Calculated properties

LDA predicts that the (010) surface of Cd3SSeTe (space group Cc) (3.8 Å film) has a computed band gap of 1.8 eV.
HSE06 gives a 2D sheet of Br2 Cd1 F1 Tl1 (space group P21/m) (2-layer stack) a computed band gap of 4.3 eV.